Calculated properties

Crystal & Method & Spacing [Å] \\
\hline
CuZn(110) on ZrO2-ended BaZrO3(001) (cubic perovskite structure) & r2SCAN+rVV10 & 2.47 \\
Na(110) on SrF2(111) (fluorite structure) & r2SCAN+rVV10 & 2.49 \\